First-principles data

Calculations on EuGe<sub>2</sub> (P-3m1) with r2SCAN meta-GGA yield a ρ of 6.91 g cm⁻³, an energy relative to the most stable decomposition products of -17 meV atom⁻¹, an atomization energy per atom of 3.92 eV atom⁻¹ and a density of states at the Fermi level of 0.27 per eV per atom. When EuGe2 (P-3m1) is measured, the density is 6.67 g/cm³ (hexagonal, EuGe2 type, pycnometry).
Calculations on Co<sub>2</sub>F<sub>7</sub> (P-1) with r2SCAN meta-GGA yield a ρ of 3.99 g cm⁻³ and an atomization energy per atom of 3.69 eV atom⁻¹.
With r2SCAN meta-GGA, we obtain for ordered PdIn<sub>0.75</sub>Al<sub>0.25</sub> (Pm-3m) a ρ of 8.60 g cm⁻³, an energy relative to the most stable decomposition products of 366 meV atom⁻¹, an atomization energy per atom of 3.69 eV atom⁻¹ and a density of states at the Fermi level of 0.37 per eV per atom.
With r2SCAN meta-GGA, we obtain for ZrLi<sub>2</sub>P<sub>2</sub> (P-3m1) a ρ of 3.25 g cm⁻³, an energy relative to the most stable decomposition products of -26 meV atom⁻¹, an atomization energy per atom of 4.21 eV atom⁻¹ and a density of states at the Fermi level of 0.03 per eV per atom.